Task: estimate the transition-state theory on r2SCAN+rVV10 (no better than guessing on published processes) result for the initial uptake of (1-ethyl-1,4-cyclohexadiene)(ethylbenzene)ruthenium with no inhibitor on bare Ru(0001) vs. bare amorphous Al₂O₃ (at 10 Pa precursor) (remark: this method missed its lab check on sticking probabilities; first steps on ideal surfaces, not a film's selectivity; one patch of a glass that a learned potential made; this approach missed its lab check on selectivity; uptake on Ru(0001) may be too high; uptake on bare Al2O3 is rough).
Answer: log10 of the uptake rate on Ru(0001) over that on bare Al2O3 (150 °C) 0.0 and log10 of the uptake rate on Ru(0001) over that on bare Al2O3 (350 °C) 5.2